Formula	Space group	Method	Remark	Highest optical phonon frequency at Γ [cm⁻¹]
Li₆Rb₅B₁₁O₂₂	C2	r2SCAN meta-GGA	without LO-TO splitting	1487